[PBEsol] AuAgHg2 (space group Pmm2, #25), -0.75% isotropic strain within the (001) plane (remark: doubtful): energy relative to the unstrained cell = 0.686 meV/atom
[PBE] MoReSe4 (space group P-6m2, #187), external pressure of 4.5 GPa: density of states within about 0.2 eV of the Fermi level = 0.501 states/eV per atom
[PBE+D3(BJ)] Al3PAs2 (space group P3m1, #156) (remark: without LO-TO splitting): top optical phonon = 435 cm⁻¹
[PBE] Ni8SiGe3 (space group P-6m2, #187): density of states within about 0.4 eV of the Fermi level = 0.564 states/eV per atom
[PBEsol] cubic STO (remark: doubtful): lowest optical phonon at the zone centre (negative if imaginary) = -79.45 cm⁻¹
[r2SCAN] smithsonite (ZnCO3) (space group R-3c), +0.8% biaxial strain in the (0001) plane: lattice constant a = 4.688 Å, lattice constant c = 14.84 Å, density = 4.423 g/cm³, mean distance to the nearest neighbour = 1.452 Å, shortest distance from C to its first shell of neighbours = 1.286 Å, longest distance from C to its first shell of neighbours = 1.286 Å [measured: unstrained ZnCO3 (smithsonite, R-3c): a = 4.66, c = 15.02 Å, density 4.43 g/cm³ (X-ray density)]
[TPSS] Pt3TeSe5 (space group P3m1, #156), +1.6% isotropic strain within the (0001) plane (remark: doubtful): density of states within about 0.2 eV of the Fermi level = 0.349 states/eV per atom
[PBE] In4Sn (space group C2/m, #12), -0.75% isotropic strain within the (001) plane: lattice constant a = 5.579 Å, lattice constant b = 3.515 Å, lattice constant c = 13.73 Å, density = 7.129 g/cm³, mean distance to the nearest neighbour = 3.297 Å, shortest distance from In to its first shell of neighbours = 3.297 Å